Simulation summary

rev-vdW-DF2//r²SCAN+rVV10 predicts that CoSi₂(111) with Si–Co–Si trilayer termination and 3.6 Br atoms nm⁻² adsorbed on the initially clean surface (simulation cell with a 1.10 nm² cross-section parallel to the surface) has an electronic work function of 4.87 eV and a work function shift with respect to the unmodified surface of -0.43 eV.
PBEsol on rescaled r²SCAN geometries predicts that a freestanding 0.22 nm (0001) film of Re (P6₃/mmc) (1-atom-thick layer) (remark: this method missed its lab check on elements' work functions; the relaxation wasn't fully converged) has an electron work function of 5.80 eV.
r2SCAN meta-GGA predicts that a freestanding 0.5 nm (100) film of AuAl₂ (Fm3̄m) (3 atomic planes thick, aluminum outermost on each side) (remark: this method missed its lab check on elements' work functions) has an electron work function of 4.30 eV.
PBEsol on rescaled r²SCAN geometries gives a free-standing 0.66 nm thick (100) film of CoSi (P213) (12 atomic layers, both faces Co/Si-terminated and cut 0.87 Å above the next Co/Si layer, with 5.2 Cl atoms/nm² adsorbed in an ordered layer on the top face) (remark: this method missed its lab check on elements' work functions) a work function Φ averaged over both faces of 4.94 eV.
rev-vdW-DF2//r²SCAN+rVV10 predicts that I-covered TiN(100) at a coverage of 8.4 I atoms/nm², starting from the clean surface (simulation cell with a 0.71 nm² cross-section parallel to the surface) has an electronic work function of 5.08 eV and a work function shift with respect to the unmodified surface of 1.89 eV.
r²SCAN+rVV10 gives initially clean Ru(101̄0) after adsorption of 13.1 I atoms per nm² (simulation cell with a 0.92 nm² cross-section parallel to the surface) (remark: a rebuilt layer, which a real surface needn't reach; its electronic state is in doubt; r2SCAN+rVV10's magnetism here may be an artefact; this method missed its lab check on level shifts) an electronic work function of 5.77 eV and a work function shift with respect to the unmodified surface of 0.91 eV.
r²SCAN+rVV10 gives initially bare Nb(110), after adsorbing 19.6 O per nm² (0.92 nm² cell) (remark: a rebuilt layer, which a real surface needn't reach; this method missed its lab check on level shifts) an electronic work function of 4.48 eV and a work function shift with respect to the unmodified surface of -0.21 eV.
rev-vdW-DF2 gives C5H4Et adsorbed on Rh(100) (1.82 nm² of surface per periodic cell) a Φ at 0.6 adsorbates per nm² of 4.77 eV, an average net Bader charge on each adsorbate at 0.6 nm^-2 of -0.14 e, a Φ at 1.1 adsorbates per nm² of 4.34 eV, an average net Bader charge on each adsorbate at 1.1 nm^-2 of -0.20 e, a Φ at 1.7 adsorbates per nm² of 4.04 eV and an average net Bader charge on each adsorbate at 1.7 nm^-2 of -0.25 e.